DFT results

| Formula | Symmetry | Case | Functional | Remark | Result | observed |
|---|---|---|---|---|---|---|
| BrHg₂P | R3m | v_Hg[0] defect (3-fold site), 28-atom cell | DFT-PBE | - | average DOS within approximately ±0.4 eV of the Fermi level 0.196 states/eV per atom | - |
| Sn2ZrPtS4Se4 | - | neutral Sn vacancy in a sheet, 36-atom cell | DFT-PBE | - | E_vac − E_CBM 5.31 eV | - |
| 1T-PtSSe | - | sheet, 1 layer | rev-vdW-DF2 | doubtful | ionization potential (IP) 6.21 eV | - |
| Nb2AlC MAX phase | P63/mmc | (10-10) surface, 5.4 Å film | DFT-PBEsol | - | surface energy σ 2.88 J/m² | - |
| hafnium zirconium nitride (HfZr₅N₆) | P2/m | v_N[0] defect (site 4 of 4), 24-atom cell | DFT-PBEsol | - | average DOS within approximately ±0.4 eV of the Fermi level 0.326 states/eV per atom | - |
| intermetallic YMnAl | - | (100) film, about 10 Å thick (on the ordered crystal's own axes), with Pb for the outermost Al | DFT-PBEsol | - | average distance from each atom to its closest neighbor 2.614 Å; out-of-plane distance between the outermost atoms 9.153 Å; shortest interatomic distance between a substituted site and the remainder of the film 2.657 Å | - |
| orthorhombic Cu2GeSe3 | Imm2 | (100) surface, 7.9 Å film | DFT (r2SCAN) | - | surface energy σ 0.34 J/m² | - |
| tantalum niobium nitride (TaNb₄N₅) | I4/m | - | DFT-PBEsol | without LO-TO splitting | highest optical phonon frequency at Γ 644 cm⁻¹ | - |
| magnesium lithium phosphide (MgLiP) | P6̄2m | Te_P defect (next to 3 Li and 6 Mg), 5.56% Te | DFT-PBE | - | unit-cell edge length a 6.599 Å; c 3.883 Å; average bond length at the dopant site (9 nearest neighbors) 2.881 Å; lattice volume change on a per-atom basis 2.295 % | - |
| Cs4NaAgTa2S8 | F222 | - | DFT-PBEsol | - | formation energy per atom -1.15 eV per atom | - |
| GeSi | P6₃mc | v_Ge[0] defect (site 1 of 2), 32-atom cell, Ge-rich | MACE-MPA-0 (machine-learned potential) | - | ΔE_f 2.19 eV | - |
| orthorhombic MoO₃ | - | sheet, 2 layers | PBE0@PBE | - | E_vac − E_CBM 6.00 eV | MoO3 (Pnma): electron affinity = 6.4 eV |